{"compound": "cubic ZrC", "method": "PBEsol", "lattice constant a [Å]": 4.672, "density [g/cm³]": 6.726, "mean distance to the nearest neighbour [Å]": 2.336, "observed": "a = 4.685 Å, density 6730 kg/m³"}
{"compound": "Ni4SiGe3", "space_group": "Pm", "system": "-2% uniaxial strain along [010]", "method": "r2SCAN", "lattice constant a [Å]": 5.332, "lattice constant b [Å]": 3.327, "lattice constant c [Å]": 5.806, "density [g/cm³]": 7.751, "mean distance to the nearest neighbour [Å]": 2.311, "shortest distance from Ge to its first shell of neighbours [Å]": 2.319}
{"compound": "orthorhombic CsPbBr3", "space_group": "Pnma", "system": "-2.4% biaxial strain in the (001) plane", "method": "PBEsol", "lattice constant a [Å]": 9.445, "lattice constant b [Å]": 4.433, "lattice constant c [Å]": 17.02, "density [g/cm³]": 5.405, "mean distance to the nearest neighbour [Å]": 3.063, "shortest distance from Br to its first shell of neighbours [Å]": 2.858, "observed": "CsPbBr3 (perovskite, Pnma): a = 5.874 Å (on the paper's own axes); unstrained CsPbBr3 (orthorhombic, Pnma): density 4.87 g/cm³ (300 K)"}
{"compound": "Al6Au2Gd2Si3", "space_group": "I4mm, #107", "method": "PBE+U", "lattice constant a [Å]": 4.140, "lattice constant c [Å]": 28.52}